* amorphous InGaZnO4, Ga atom (bonded to 5 O; to 4 O without the defect; 2.64 Å from the defect) at interstitial H (charge -1; as a hydroxyl; nearest metals In at 2.4 Å, Zn at 2.5 Å, Ga at 2.6 Å, Zn at 2.9 Å and In at 3.0 Å): LAK on r2SCAN geometries (remark: such values missed their lab check; a learned potential made the glass; the structure isn't a minimum in HSE06; it may ionize in a larger cell; metals trap two of the electrons, and in HSE06 such forms are almost never as stable as charge +1) nuclear quadrupole coupling constant C_Q of ⁷¹Ga -16.5 MHz
* breaking of the Hf-O bond by aqueous F⁻ in hafnium silicate modeled as the cluster Hf(OH)3-OSi(OH)3, 3 extra explicit H2O, [etchant] = 1 M, incoming ligand coordinates to the metal first: PBE0-D3(BJ)/SMD//B3LYP-D4 (remark: this method missed its lab check; the metal has fewer neighbors than in many solids, so may react far more easily than its film; the metal may hold too few waters; ωB97M-V's barriers on metals are below measured ones; forms with a further bridge, which can be much lower, were left out) largest free energy barrier at 25 °C measured from the reactants or any preceding minimum 44.4 kJ mol⁻¹, per-bond log10 TST rate (rate in s⁻¹) for 1 M etchant at T = 25 °C 5.0
* the reaction SiBr3CH3* → SiBr2CH3* + Br* on Si-terminated Mo3Si(110): optB88-vdW//rev-vdW-DF2 (remark: the same calculation in rev-vdW-DF2 missed its lab check; an adsorbed state has a lower form, perhaps behind a barrier; DFT didn't follow the whole path) energy barrier for the surface reaction from the adsorbed initial state 0.20 eV
* the reaction SiCl3CH2CHCH2* → CH2CHCH2* + SiCl3* on Ni-terminated δ-Ni2Si(100) (axes b < a < c): optB88-vdW//rev-vdW-DF2 (remark: the same calculation in rev-vdW-DF2 missed its lab check) energy barrier for the surface reaction from the adsorbed initial state 1.43 eV, TS energy vs. gas-phase reactant -0.33 eV
* ferroelectric orthorhombic hafnium oxide, substitutional sulfur impurity at the oxygen site (SO), site 4a, local environment Hf: 3, O: 1, mean bond length at the site 2.21 Å: DD-RSH-CAM (remark: this charge state isn't settled) minimum S–Hf interatomic distance in charge state -2 2.39 angstrom, off-center distance of the S dopant, charge state -2 0.36 angstrom, minimum S–Hf interatomic distance in charge state -4 2.40 angstrom, off-center distance of the S dopant, charge state -4 0.39 angstrom
* anatase polymorph of TiO2 with 1 Al and 1 V incorporated substitutionally at Ti sites for every 16 formula units, lowest in energy of the arrangements tried, cell shape and volume relaxed, space group P1, parent anatase cell axes with a ≤ b: DFT (LDA) (remark: the same calculation in r2SCAN+rVV10 missed its lab check; the cell is polar, so this may be a frozen ferroelectric's response) a-axis soft-mode frequency 258 cm-1, soft-mode frequency ω_s in the b direction 204 cm-1, soft phonon frequency for polarization along c 350 cm-1, soft-mode fraction of the ionic dielectric tensor component ε_ion,aa 0.28, fraction of the b-axis ionic permittivity due to the soft mode 0.10, soft-mode fraction of the ionic dielectric constant along c 0.25
* Σ3 (112) symmetric tilt grain boundary about the [1-10] axis in CsCl-type NiAl, with S substituting for Ni, with 1.24 solute atoms per square nanometre: LAK + Landauer transport (remark: the same calculation in r2SCAN missed its lab check on pure metals' clean boundaries; may not be converged) Δγ_GB (specific resistance change from the clean GB) 0.255 fΩ m², Sharvin-corrected specific resistance 0.561 fΩ m², mean electron reflection probability 37.0 %, Landauer conductance per unit area 0.6592 ×10¹⁵ S/m²
* an isolated pair of neutral As and Ag atoms, lowest electronic state found, relative to the separate atoms: scalar-relativistic PBE0 (remark: not checked against measurements; the basis may hold a barely bound electron too tightly) pair potential V(r) at r = 0.35 Å 6378.8 eV
* YAl3N4 (Cm), interstitial Si, an ordered alloy: DFT (r2SCAN) (remark: this charge state isn't settled) minimum Si–N interatomic distance in charge state -1 1.76 angstrom, minimum Si–N interatomic distance in charge state -2 1.71 angstrom
* indium gallium oxide (amorphous, 3 In per 1 Ga), In atom (bonded to 5 O; 3.48 Å from the defect) at an O vacancy holding one H (charge -1; as H on metal; the missing O was bonded to 2 In and 2 Ga; nearest metals Ga at 2.0 Å, In at 2.2 Å, In at 2.4 Å, Ga at 2.5 Å and Ga at 3.3 Å): LAK on r2SCAN geometries (remark: such values missed their lab check, which had only other elements; a learned potential made the glass; it may ionize in a larger cell; metals trap two of the electrons, and in HSE06 such forms are almost never as stable as charge +1; includes a lasting rearrangement of the glass) nuclear quadrupole interaction constant C_Q(¹¹⁵In) -235 MHz
* gas-phase dissociative attachment (e + Co(OH)2 → OH + Co(OH)⁻): PBE0-D3(BJ)//ωB97X-D3(BJ) (remark: not checked against measurements) thermodynamic threshold energy at 0 K 3.07 eV
* polycrystalline fluorite CoSi2 interconnect line with a 0.5 nm nonconducting liner, trench twice as deep as wide, 295 K, diffuse (p = 0) walls, grain length equal to conductor width: LAK + a Boltzmann-Landauer line model (remark: not checked against measurements; some of the line model's inputs missed their lab checks; the grain boundaries' resistance may not be converged; a grain boundary is taken without spin, though a magnetic state lies lower; the grain boundaries' resistance may depend on the cell) resistance per unit length for a 8 nm wide trench 5070 Ω/μm, resistance per unit length for a 10 nm wide trench 2560 Ω/μm, resistance per unit length for a 15 nm wide trench 787 Ω/μm, resistance per unit length for a 20 nm wide trench 354 Ω/μm, resistance per unit length for a 50 nm wide trench 33.8 Ω/μm
* ordered Mg0.5Zn0.5Ag (Fm-3m), structure optimized with r2SCAN: r2SCAN with spin–orbit coupling + Boltzmann transport with a constant mean free path (remark: the same calculation in r2SCAN missed its lab check) ordinary low-field Hall coefficient R_H at 295 K (negative for electrons) 0.544 ×10⁻¹⁰ m³/C
* gaseous InCl2(NH3), name: amminedichloroindium: CCSD(T)//ωB97X-D3(BJ) (remark: not checked against measurements) vertical ionization energy 8.11 eV, AIE 6.98 eV, vertical electron affinity (VEA) 1.95 eV, EA_ad 2.74 eV, vertical detachment energy (VDE) of the anion 3.58 eV
* indium zinc oxide (amorphous, 1 In per 2 Zn), O atom (neighbours Zn at 1.91 Å (which has 4 O), Zn at 1.93 Å (4 O), In at 2.03 Å (4 O); 2.35 Å from the defect) at interstitial H (charge 0; as H on metal; nearest metals Zn at 1.8 Å, Zn at 1.8 Å, In at 3.0 Å, In at 3.1 Å and Zn at 3.2 Å): LAK on r2SCAN geometries (remark: a learned potential made the glass; the structure isn't a minimum in HSE06; this form is never the stable one in HSE06) Fermi contact coupling A_iso of ¹⁷O -53.8 MHz, oxygen-17 principal hyperfine parameter A of smallest magnitude -35.6 MHz, ¹⁷O hyperfine coupling A_yy (intermediate-magnitude principal value) -35.8 MHz, oxygen-17 principal hyperfine parameter A of largest magnitude -90.0 MHz
* wurtzite zinc oxide (P63mc), substitutional vanadium impurity at the zinc site, charge +2, spin 1/2, about Cs symmetry, nucleus: O with 4 Zn at 1.95 to 1.99 Å, 3.79 Å from the atom with the most spin, mean of 2 alike: r2SCAN on HSE06 geometries eQV_zz/h at the ¹⁷O nucleus 0.33 MHz, integrated spin magnetization in the atom's Voronoi volume 0.001 electrons
* an intermediate of the gas-phase ligand exchange Ti(CH3)Cl3 + Al(CH3)3 → Ti(CH3)2Cl2 + Al(CH3)2Cl, singlet, with both the old and the new bonds: PBE0-D3(BJ)//ωB97X-D3(BJ) (remark: not checked against measurements) relative enthalpy ΔH at 298 K (isolated reactants taken as zero) -32.5 kJ mol⁻¹
* first intermediate in the aqueous cleavage of the Ge-H bond of Ge(GeH3)F2-H (a cluster model of germanium) by HF2⁻, 3 further explicit waters, etchant at 1 mol/L, associative path; at this point: adduct: ωB97M-V/SMD//B3LYP-D4 Wiberg bond order between the central Ge and the leaving H 0.91, central Ge atomic charge (IAO) 1.14 e, IAO charge on the leaving H -0.11 e
* c-boron nitride, interstitial carbon atom (C_{i}): r2SCAN with HSE06 band edges (remark: a lower state may be missing; the host's gap may be too narrow) charge-state transition level (+1/+2) referenced to the VBM 1.07 eV, charge-state transition level (+1/+2) under the CBM 4.71 eV, charge-state transition level (0/+1) referenced to the VBM 2.64 eV, charge-state transition level (0/+1) under the CBM 3.15 eV, charge-state transition level (-1/0) referenced to the VBM 4.16 eV, charge-state transition level (-1/0) under the CBM 1.63 eV
* silicon (100) surface in the 2×1 reconstruction with one fluorine atom at each end of every dimer, etch step (*Ge)(*Si)(*SiF)SiF + HF(g) → (*Si)(*SiF)SiF2 + *GeH (HF breaking the Si-Ge back bond; Ge in place of one of the site's Si neighbours), 1.18 nm² slab model: HSE06-D3(BJ)//r2SCAN+rVV10 with a ωB97M-V cluster correction (remark: r2SCAN+rVV10 missed its lab check on barriers) E_a (from the adsorbed state) 1.59 eV, ΔE_TS vs. isolated reactants 1.26 eV, reverse barrier 1.83 eV
* Mo_n cluster (n = 4) adsorbed on a 1T-phase PtSe2 monolayer, lowest-energy structure lying parallel to the surface: r2SCAN+rVV10 (remark: the flat form isn't level) shortest Mo-Mo distance in the cluster 2.15 angstrom, min. distance to a surface selenium atom 2.53 angstrom, net Bader charge of the cluster 1.37 e, Hirshfeld-partitioned net spin moment on the supported cluster 0.2 Bohr magnetons, cluster–support adhesion energy, E_adh (gas-phase cluster fixed in the adsorbed geometry as reference, positive for binding) 4.65 eV
* K–Cd pair (neutral atoms, isolated), head-on approach along the lowest potential curve found, at the stated c.m. energy: scalar-relativistic PBE0 (remark: not checked against measurements) minimum internuclear distance at a collision energy of 1000 eV 0.591 angstrom, minimum internuclear distance at a collision energy of 3000 eV 0.4005 angstrom
* gas-phase dipolar dissociation e⁻ + AuCl(C2H4) → AuCl⁻ + C2H4⁺ + e⁻: ωB97M-V//ωB97X-D3(BJ) (remark: not checked against measurements) thermodynamic threshold energy at 0 K 10.22 eV
* gas-phase reaction MoOCl3 + NH3 → MoOCl2(NH2) + HCl: transition-state theory on CCSD(T)//PBE0-D3(BJ) (remark: not checked against measurements; the barrier from the reactants' complex may be much higher) log10 of the pseudo-first-order rate coefficient (s⁻¹) at 200 °C under 100 Pa of the co-reactant -1.6, log10 of the pseudo-first-order rate coefficient (s⁻¹) at 300 °C under 100 Pa of the co-reactant -0.9, log10 of the pseudo-first-order rate coefficient (s⁻¹) at 400 °C under 100 Pa of the co-reactant -0.3